DFT results

The (100) surface plane of orthorhombic GdSr₂O₄ (space group Pbam) (12.2 Å thick film) was studied in HSE06, where its largest spin moment on one atom equals 6.837 μB.

Within PBEsol, a neutral Br monovacancy (site 2 of 3) in monoclinic BiSr₄Br₅ (space group C2/m) (cell size N_atoms = 30) is found to have a net spin moment of the cell of 1 μB and a largest spin moment on one atom of 0.036 μB.

The (100) surface plane of tetragonal Pb₂Lu (space group I4/mmm) (11.5 Å thick film) was studied in LDA (VWN) (remark: doubtful: it includes the strain energy of another functional's geometry), where its surface energy equals 0.87 J/m².

Within r2SCAN, rhombohedral Ag₃K₃SbAs (space group R3m) is found to have a formation energy of -0.43 eV per atom.

Within PBEsol, a neutral Ga vacancy (next to 2 Ga and 10 Sc) in Sc7Ga3N2 (space group Cmmm) (24-atom cell, from the pure elements) is found to have a formation energy of 2.95 eV.

A vanadium-for-Ti substitution in tetragonal In₃Ti₂ (space group P4/m) (substituted fraction x = 1/12) was studied in r2SCAN, where its substitution energy equals 0.83 eV.

A neutral Cd monovacancy (site 4 of 6) in rhombohedral HgCd₆S₆Se (space group R3m) (42-atom host supercell, chemical potentials taken from the elemental phases) was studied in r2SCAN, where its formation energy equals 4.59 eV.

Within HSE06, a neutral Nb monovacancy in tetragonal AlNb₄B (space group P4/mcc) (24-atom host supercell, chemical potentials taken from the elemental phases) (remark: doubtful: it includes the strain energy of another functional's geometry) is found to have a formation energy of 4.58 eV.